Calculations on LiNa3Br4 (P-43m) with GGA-PBEsol yield a K0 of 16 GPa. Calculations on BeMg2PAs (P3m1) with PET-OMAD-S (machine-learned potential) yield a K0 of 66 GPa. With PET-MAD-S 1.6 (machine-learned potential), we obtain for double perovskite cesium sodium yttrium chloride a K0 of 21 GPa. Calculations on Nb3AsP2 (Cm) (ordered Cm structure with 50% unlike-atom pairs) with PET-OMAD-S (machine-learned potential) yield a K0 of 170 GPa. With PET-OMat-S (machine-learned potential), we obtain for MnCuSeTe (R3m) (remark: not the ground state) a K0 of 65 GPa. With PET-OMat-S (machine-learned potential), we obtain for Na5Cl3Br2 (Immm) a K0 of 22 GPa. Calculations on Zn5S3SeTe (R3m) with PET-OMat-S (machine-learned potential) yield a K0 of 58 GPa. Calculations on Ni2CoFe (R-3m) with PET-OMat-S (machine-learned potential) yield a K0 of 171 GPa.